[r2SCAN molecular dynamics] initially bare W(110), then modified (added F: 7.1 per nm²), recoil ejection of W from the surface, kick along the outward normal to the W atom, which has 10 W-W and 2 W-F bonds to the surface and lies 1.55 Å below the highest atom, 0.85 nm² cell at 0 K, one trajectory after a recoil of 11.98 eV, the departing fragment being the kicked atoms with any ligands that hung on them, less any that have broken away: rise of the departing fragment at a time of 15.68 fs = 0.54 Å, rise of the departing fragment at a time of 33.09 fs = 1.06 Å, rise of the departing fragment at a time of 51.88 fs = 1.54 Å, rise of the departing fragment at a time of 74.77 fs = 2.07 Å, rise of the departing fragment at a time of 97.65 fs = 2.52 Å, rise of the departing fragment at a time of 127.07 fs = 3.00 Å
[r2SCAN molecular dynamics] initially bare Al(110), then modified (added Br: 17.8 per nm²), recoil ejection of Br from the surface, kick along the outward normal to the Br atom, which has 1 Br-Al bond to the surface and is outermost, 0.90 nm² cell at 0 K, one trajectory after a recoil of 5.424 eV, the departing fragment being the kicked atoms with any ligands that hung on them, less any that have broken away: rise of the departing fragment at a time of 15.4 fs = 0.54 Å, rise of the departing fragment at a time of 32.02 fs = 1.08 Å, rise of the departing fragment at a time of 47.72 fs = 1.52 Å, rise of the departing fragment at a time of 69.84 fs = 2.03 Å, rise of the departing fragment at a time of 99.27 fs = 2.52 Å, rise of the departing fragment at a time of 141.59 fs = 3.04 Å
[r2SCAN molecular dynamics] Cl-substituted a-HfO2 that started with 6.7 OH per nm², with 6.7 Cl per nm² replacing OH, recoil ejection of HfCl from the surface, 15.38 eV recoil along the outward surface normal applied to HfCl as a unit, bridging ligands included, 3 Hf-O, 3 Hf-Cl and 1 Cl-Hf surface bonds, Hf 3.66 Å beneath the topmost atom, 1.19 nm² supercell, T = 0 K, single MD trajectory, fragment taken as the kicked atoms with any ligands carried along, less any that detached (remark: may be off, as the trajectory didn't conserve energy well; a learned potential made the glass): rise of the departing fragment at a time of 179.74 fs = 3.52 Å, rise of the departing fragment at a time of 227.74 fs = 4.01 Å, rise of the departing fragment at a time of 296.69 fs = 4.52 Å, rise of the departing fragment at a time of 376.18 fs = 5.00 Å, rise of the departing fragment at a time of 436.18 fs = 5.52 Å, rise of the departing fragment at a time of 505.14 fs = 6.02 Å
[r2SCAN molecular dynamics] rearranged form of amorphous InGaZnO4 with OH, then modified (OH replaced by Br: 6.9 per nm²), recoil ejection of InBr from the surface, kick along the outward normal to the group InBr as a whole, which has 3 In-O and 2 In-Br bonds to the surface and whose In lies 1.83 Å below the highest atom, 1.16 nm² cell at 0 K, one trajectory after a recoil of 8.896 eV, the departing fragment being the kicked atoms with any ligands that hung on them, less any that have broken away (remark: a learned potential made the glass): rise of the departing fragment at a time of 197.04 fs = 3.52 Å, rise of the departing fragment at a time of 248.04 fs = 4.03 Å, rise of the departing fragment at a time of 305.03 fs = 4.52 Å, rise of the departing fragment at a time of 374.03 fs = 5.02 Å, rise of the departing fragment at a time of 437.03 fs = 5.52 Å